Task: estimate the rMS-RPBEl result for B2Sc3N4P (I-4m2).
Answer: volume 12 Å³/atom

Q: What does DFT (PBEsol) give for HfTa₂W₈ (C2/m)?
A: The volume is 16 Å³/atom.

Q: What does DFT (PBEsol) give for AlMoNb₂ (Fm3̄m)?
A: The volume is 16 Å³/atom.

Task: estimate the DFT (PBEsol) result for Hg₂SbZr (I4̄m2).
Answer: volume 22 Å³/atom